Calculated properties

Q: What does r2SCAN with spin–orbit coupling give for CoRh₅Ga₄ [P4/mmm, No. 123]?
A: The MAE/V is 0.46 MJ/m³ and the magnetocrystalline energy is 0.38 meV per magnetic atom.

Task: estimate the r2SCAN result for NiIrSn₂ [P3̄m1, No. 164].
Answer: V_zz(Ir) -28.6 ×10²¹ V/m² and Ir quadrupolar asymmetry parameter η_Q 0.00

Q: What does HSE06 with spin–orbit coupling give for PtSi3As2 [P1]?
A: The intrinsic Seebeck coefficient along the second most conductive axis at 600 K is 180 μV K⁻¹ and the intrinsic Seebeck coefficient along the second most conductive axis at 900 K is 114 μV K⁻¹.

Q: What does r2SCAN give for Y₃O₂F₅ [Pnma, No. 62]?
A: The polaronic electron mass is 1.7 m0.